crystal & space group & system & functional & result \\
\hline
monoclinic C2H12Ga2N2 & P2_1/c & at 0.5 gigapascals & rVV10 & electron effective mass 1.15 m_e \\
hexagonal NdAuAl & P-62m & cell parameters taken from NdCuAl & DFT-PBEsol & magnetic moment 1.12 μB/atom \\
CaAg2 & Imma & -1% biaxial strain in the (001) plane & DFT-PBEsol & energy relative to the unstrained structure 0.970 meV atom⁻¹; average in-plane stress (tensile positive) -0.644 GPa \\
CrAu3 & P63/mmc & spins up-down-up-down & rMS-RPBEl & calculated energy band gap 0.00 eV \\